loss of one H atom from adsorbed CH₃N(CH)CH₂ to the Mo(110) surface, leaving CH₃N(CH)CH* and H*; harmonic transition-state theory on optB88-vdW//rev-vdW-DF2 (remark: the same calculation in rev-vdW-DF2 missed its lab check on barriers); log10 of the forward rate constant in s⁻¹ at 200 °C 8.3; log10 of the forward rate constant in s⁻¹ at 300 °C 9.2; log10 of the forward rate constant in s⁻¹ at 400 °C 9.8; log10 of the backward rate constant in site⁻¹ s⁻¹ at 300 °C and unit coverages 5.3
loss of one H atom from adsorbed SiHF₃ to the Rh(211) surface, leaving SiF₃* and H*; harmonic transition-state theory on rev-vdW-DF2 (remark: this method missed its lab check on barriers; the path may rise further; it probably has a faster way to split; only an estimate, as no saddle converged); log10 of the forward rate constant in s⁻¹ at 200 °C 11.9; log10 of the forward rate constant in s⁻¹ at 300 °C 11.9; log10 of the forward rate constant in s⁻¹ at 400 °C 12.0; log10 of the backward rate constant in site⁻¹ s⁻¹ at 300 °C and unit coverages -0.4; log10 of the fraction of gas-phase collisions with the surface that lead to reaction at 300 °C -1.6
Al(CH₃)* + H* → Al* + CH₄* on the Ru(10-15) surface; harmonic transition-state theory on rev-vdW-DF2 (remark: this method missed its lab check on barriers); log10 of the forward rate coefficient in s⁻¹ per surface site at 200 °C, for unit coverages of the reactants -1.7; log10 of the forward rate coefficient in s⁻¹ per surface site at 300 °C, for unit coverages of the reactants 0.8; log10 of the forward rate coefficient in s⁻¹ per surface site at 400 °C, for unit coverages of the reactants 2.6; log10 of the backward rate constant in site⁻¹ s⁻¹ at 300 °C and unit coverages 2.8
CH₂CH + O → C₂H₂ + OH reaction with all species adsorbed on Ir(211); harmonic transition-state theory on r2SCAN+rVV10//rev-vdW-DF2 (remark: the same calculation in rev-vdW-DF2 missed its lab check on barriers); log10 of the forward rate coefficient in s⁻¹ per surface site at 200 °C, for unit coverages of the reactants -7.4; log10 of the forward rate coefficient in s⁻¹ per surface site at 300 °C, for unit coverages of the reactants -3.9; log10 of the forward rate coefficient in s⁻¹ per surface site at 400 °C, for unit coverages of the reactants -1.4; log10 of the backward rate constant in site⁻¹ s⁻¹ at 300 °C and unit coverages -6.0
AlBrCl(ads) → AlBr(ads) + Cl(ads) on Al₃Sc(111) with mixed Al/Sc termination; harmonic transition-state theory on optB88-vdW//rev-vdW-DF2 (remark: the same calculation in rev-vdW-DF2 missed its lab check on barriers); log10 of the forward rate constant in s⁻¹ at 200 °C 10.5; log10 of the forward rate constant in s⁻¹ at 300 °C 10.8; log10 of the forward rate constant in s⁻¹ at 400 °C 11.1; log10 of the backward rate constant in site⁻¹ s⁻¹ at 300 °C and unit coverages 10.5
loss of one H atom from adsorbed CH₂N to the surface, forming HCN* and H*, on Si-terminated MoSi₂(112) in the tetragonal phase; harmonic transition-state theory on r2SCAN+rVV10//rev-vdW-DF2 (remark: the same calculation in rev-vdW-DF2 missed its lab check on barriers; the barrier may be too low, as DFT didn't follow the whole path); log10 of the forward rate constant in s⁻¹ at 200 °C 0.2; log10 of the forward rate constant in s⁻¹ at 300 °C 2.5; log10 of the forward rate constant in s⁻¹ at 400 °C 4.1
breakup of surface-bound SiH₂OCH(CH₃)₂ into surface-bound SiHOCH(CH₃)₂ and H fragments on (021)-oriented, Si-terminated C49 TiSi₂ (crystal axes chosen so that a < c < b); harmonic transition-state theory on rev-vdW-DF2 (remark: this method missed its lab check on barriers); log10 of the forward rate constant in s⁻¹ at 200 °C 8.3; log10 of the forward rate constant in s⁻¹ at 300 °C 9.1; log10 of the forward rate constant in s⁻¹ at 400 °C 9.7